DFT results

trigonal In3Ga2AlP6 [P3m1, No. 156], neutral vacancy on the phosphorus sublattice (site 5 of 6), 36 atoms per supercell by PBE0 => calculated gap between filled and empty levels 0.000 eV, largest spin moment on one atom 0.167 μB